First-principles data

We ran rev-vdW-DF2 on an ordered monolayer of the silanetriol C12H28O3Si (O-H* + R-Si(OH)3 → O-Si(OH)2R* + H2O, R = dodecyl) on hydroxylated wurtzite ZnO(0001), with 5.6 bridging OH per nm² (3.7 molecules per nm², 2 per cell) (remark: this kind of calculation missed its lab check; the polar slab has an unscreened field; such tilts were far too large; the silanes aren't cross-linked; protons moved, so the layer isn't quite the equation's product; includes a rearrangement of the surface) and found that its average tilt of the tails away from the perpendicular to the surface is 49.5 degrees.
We ran HISS on a Si vacancy near the interface of pseudomorphic Si on Si0.75Ge0.25(001) (Si side of interface 1, 2.0 Å in, site bound to 4 Si) (remark: one site in one model; one charge is only metastable; a nearby site is lower; a lower state of another sort isn't counted; the same calculation in HSE06 missed its lab check) and found that its (+2/+1) charge transition level above the VBM of Si0.75Ge0.25 is -0.11 eV and its (-1/-2) charge transition level above the VBM of Si0.75Ge0.25 is 1.10 eV.